Simulation summary

We ran DFT (PBEsol) on substitutional Sn on the P site in trigonal B1 In1 N1 P1 [P3m1, no. 156] (x_Sn = 11.1%) (remark: doubtful) and found that its net spin moment of the cell is 0.138 μB and its largest spin moment on one atom is 0.021 μB.

When substitutional Pb on the In site in rhombohedral F3 In1 [R$\bar{3}$c, no. 167] (1-in-8 replacement) is calculated with rVV10, the net spin moment of the cell is 1 μB and the largest spin moment on one atom is 0.305 μB.

We ran PBE+D3 on the neutral H interstitial in trigonal Al1 B1 N1 P1 [P3m1, no. 156] (calculated in a cell of 36 atoms) (remark: doubtful) and found that its net spin moment of the cell is 0.000 μB and its largest spin moment on one atom is 0.000 μB.

We ran DFT (r2SCAN) on substitutional C on the N site (next to 1 Al and 3 Sc) in trigonal Al1 N2 Sc1 [P3m1, no. 156] (1-in-18 replacement) and found that its net spin moment of the cell is 1 μB and its largest spin moment on one atom is 0.412 μB.

We ran PBEsol+U on substitutional Cl on the O site in trigonal Mn1 O6 P2 [P$\bar{3}$1m, no. 162] (1-in-18 replacement) and found that its net spin moment of the cell is 14 μB and its largest spin moment on one atom is 4.719 μB.

When substitutional Cr on the Mn site in monoclinic Ba2 Mn1 O3 [C2/c, no. 15] (1-in-4 replacement) is calculated with DFT (PBE) (remark: not the ground state), the net spin moment of the cell is 19 μB and the largest spin moment on one atom is 3.667 μB.

We ran DFT (PBE) on substitutional Fe on the Co site in rhombohedral Co1 Sb1 Ti1 [R3m, no. 160] (with 25% iron and -2% equibiaxial strain parallel to (111) in the ordered crystal's frame) (remark: doubtful: the moment doesn't fit the electron count, so bands are partly filled on this k-mesh) and found that its net spin moment of the cell is 0.609 μB and its largest spin moment on one atom is 0.539 μB.

We ran LDA (VWN) on Li substituting for Cd (site 4 of 6) in Cd6S5Te [P3m1] (16.7% Li) (remark: doubtful) and found that its net spin moment of the cell is 0.338 μB and its largest spin moment on one atom is 0.189 μB.

When a neutral vacant N site in orthorhombic Ge2 N2 O1 [Cmc2$_1$, no. 36] (calculated in a cell of 30 atoms) is calculated with DFT (PBEsol), the net spin moment of the cell is 1 μB and the largest spin moment on one atom is 0.108 μB.

When a neutral vacancy (site 1 of 3) in open-framework Si (Si24) (calculated in a cell of 36 atoms) is calculated with DFT (r2SCAN) (remark: doubtful: the moment doesn't fit the electron count, so bands are partly filled on this k-mesh), the net spin moment of the cell is 1.331 μB and the largest spin moment on one atom is 0.216 μB.

We ran PBE+D3(BJ) on substitutional P on the Te site in trigonal Se3 Te1 W2 [P3m1, no. 156] (x_P = 11.1%) (remark: doubtful) and found that its net spin moment of the cell is 0.229 μB and its largest spin moment on one atom is 0.012 μB.

When Si substituting for As (site 4 of 6) in GaAl5As6 [P3m1] (4.17% Si) is calculated with DFT (PBEsol) (remark: doubtful: the moment doesn't fit the electron count, so bands are partly filled on this k-mesh), the net spin moment of the cell is 0.556 μB and the largest spin moment on one atom is 0.059 μB.